Computed values

Within r²SCAN, a normal As-As bond with an extra O atom near the Al₂O₃/GaAs(001) interface with As termination (at a depth of 1.0 Å in GaAs, measured from interface 1 between its upper As-terminated (001) face and Al₂O₃) (remark: one site in one model; one charge is only metastable; the passivant doesn't stay bonded at the defect; the defect moves or rebonds away from this site; includes a wider rearrangement of the stack; the same calculation in HSE06 missed its lab check) is found to have an ε(+2/0) − E_VBM, GaAs of -0.39 eV, an ε(+1/0) − E_VBM, GaAs of -0.94 eV, an ε(0/-1) − E_VBM, GaAs of 0.87 eV and an ε(-1/-2) − E_VBM, GaAs of -0.07 eV.